Formula; Symmetry; Functional; Remark; Formation enthalpy [eV atom⁻¹]
C8H10Se4; P21; LDA; doubtful: it includes the strain energy of another functional's geometry; 0.0
SnIn3Pd12; P4/mmm; LDA; doubtful: it includes the strain energy of another functional's geometry; -0.5
Sr3Cd2Sn2; Immm; PET-MAD-S 1.6 (machine-learned potential); -; -0.6
CuMo; Pm-3m; GGA-PBEsol; -; 0.5